Computed values

- TiGeO3 in R-3, no. 148: optB86b-vdW mean atomic volume 14 Å³/atom
- Nb2S in C2/m: r2SCAN+rVV10 mean atomic volume 17 Å³/atom
- Hg12Ga intermetallic in Im-3, no. 204: r2SCAN+rVV10 mean atomic volume 24 Å³/atom
- calcium hafnium nitride CaHf2N3 in P-3m1, no. 164: r2SCAN mean atomic volume 12 Å³/atom